Simulation summary

- ordered Mg0.25Zn0.75S0.75Se0.25 (P3m1), (11-20) facet, film thickness 5.8 Å: DFT-HSE06 calculated direct gap Eg,dir 3.618 eV
- ScMn2Al5 (I4/mmm), (100) facet, film thickness 3.9 Å: DFT-PBEsol E_surf 1.85 J/m²